* fluorinated anatase TiO2(101), with 10.3 F per nm², reaction TiCl* + F* + HCl(g) → TiCl2* + HF(g) at a top Ti atom (originally bonded to 4 O and 2 F), 1.16 nm² cell: rev-vdW-DF2//r2SCAN+rVV10 (remark: not checked against measurements; a state may be metastable) ligand-uptake reaction energy 0.34 eV
* Cl⁻ + WCl(OH)⁺ ion-pair channel of gas-phase WCl$_{2}$(OH) under electron impact: PBE0-D3(BJ)//ωB97X-D3(BJ) (remark: not checked against measurements) minimum energy thermochemically required for the reaction at 0 K 8.29 eV
* diamond cubic Si [Fd-3m], Al on Si's site next to N on Si's site, in its lowest form at each charge: DD-r2SCAN defect relaxation volume for q = 0 -22.1 Å3, slope of the defect formation energy versus biaxial strain in the (001) plane (tensile positive) for charge state 0 173 meV/%, minimum ∂E$_{form}$/∂ε over orientations, uniaxial tension along [110] with lateral relaxation, charge state 0 77 meV/%, dE_f/dε for uniaxial stress ∥ [110] (ε > 0 in tension, q = 0, max. over orientations) 85 meV/%
* a free-standing (111) film of 5 cation layers cut from monoclinic (P21/c) Hf0.5Zr0.5O2, Hf and Zr in alternate planes, with 1 NH3 taken up on each face per 49 Å² cell: r2SCAN+rVV10 (remark: not checked against measurements; sensitive to the arrangement of H; the k-mesh can miss a band edge) average bulk-based EA of the two surfaces 1.83 eV